Calculations on nickel interstitial at the Ga-core 30-degree Shockley partial in gallium phosphide (F-43m) (Burgers vector 1/6⟨112⟩, line along ⟨110⟩, glide plane (111), core structure: glide set, with its core atoms paired along the line, one defect per 15.4 Å of line) with DFT (r2SCAN) yield a nearest-neighbour distance of Ni in the bulk, charge state 0 of 2.26 Å, a Löwdin charge of Ni in the bulk, charge state 0 of 0.52 e and a relaxation volume in the bulk, charge state 0 of 6.0 Å³.
With DFT (r2SCAN), we obtain for an extra Ni atom in amorphous Y2Si2O7 (charge +3, mean over cells' lowest sites) (remark: this method missed its lab check; a learned potential made the glass) a nearest-neighbour distance from Ni of 1.85 Å.